Computed values

compound, space group, functional, remark, result
Ag2S2SeSiTeZn, "Cm, monoclinic", r2SCAN-L, -, orientationally averaged effective hole mass (harmonic average) 0.627 m0; alloy formation enthalpy from the Fmm2 parent compounds Ag2ZnSiS2Te2 and Ag2ZnSiS2Se2 -2.748 meV atom⁻¹
HfMo2O8, "P-3m1, trigonal", r2SCAN+D3(BJ), -, orientationally averaged effective hole mass (harmonic average) 3.171 m0; largest normal-mode wavenumber at the simulation cell's Brillouin-zone center 1028 cm-1
CdGaAlSeS2Te, P1, r²SCAN, doubtful, orientationally averaged effective hole mass (harmonic average) 0.475 m0
BeSTe3Zn3, "R3m, rhombohedral", PBEsol, -, orientationally averaged effective hole mass (harmonic average) 0.232 m0; G_H 28.97 GPa; Hill Young's modulus E_H 74.34 GPa; elastic stiffness constant C11 99.78 GPa; elastic stiffness constant C12 36.15 GPa
BeMg3S2Te2, "Cm, monoclinic", r²SCAN, -, orientationally averaged effective hole mass (harmonic average) 0.617 m0; largest normal-mode wavenumber at the simulation cell's Brillouin-zone center 467.0 cm-1; alloy formation enthalpy from the Cm parent compounds BeMg3Te4 and BeMg3S4 67.52 meV atom⁻¹
KLaRbTe4Y, "P2/m, monoclinic", r2SCAN+D3(BJ)-ATM, -, orientationally averaged effective hole mass (harmonic average) 0.440 m0; largest normal-mode wavenumber at the simulation cell's Brillouin-zone center 166.0 cm-1; alloy formation enthalpy from the P2/m parent compounds Rb2LaYTe4 and K2LaYTe4 7.863 meV atom⁻¹
ordered Hg0.5Cd0.5S0.5Se0.5, "R3m, rhombohedral", mBJ, -, orientationally averaged effective hole mass (harmonic average) 0.304 m0
Pb6S5Te, "C2/m, monoclinic", r2SCAN+rVV10, doubtful, orientationally averaged effective hole mass (harmonic average) 0.137 m0
AsB4PSb2, "Pmm2, orthorhombic", r²SCAN, -, orientationally averaged effective hole mass (harmonic average) 0.223 m0
LaNaTe2, "R3m, rhombohedral", PBEsol, -, orientationally averaged effective hole mass (harmonic average) 0.515 m0; G_H 10.62 GPa; Hill Young's modulus E_H 28.34 GPa; elastic stiffness constant C11 53.48 GPa; elastic stiffness constant C12 18.80 GPa
PbHgZn2S4, R3m, TASK, -, orientationally averaged effective hole mass (harmonic average) 0.588 m0
BiF6Li, "P312, trigonal", PBEsol, doubtful, orientationally averaged effective hole mass (harmonic average) 4.169 m0